compound; symmetry; functional; electron band mass [m0]
Sn2Ge2SSe3; Pm, no. 6; DFT-LDA; 0.28
ZnCdAsPS6; P1, no. 1; PBE+D3(BJ); 0.28